Calculated properties

compound & space group & system & theory & density of states within about 0.4 eV of the Fermi level [states/eV per atom] \\
\hline
hafnium tantalum carbide HfTaC2 & R-3m, no. 166 & neutral vacant C site (Va(C)), 28-atom cell & DFT (PBEsol) & 0.256 \\
A15 niobium-germanium & Pm-3n, no. 223 & Sc on the Ge site (Sc(Ge)), 25% Sc & HSE06 hybrid DFT & 0.653 \\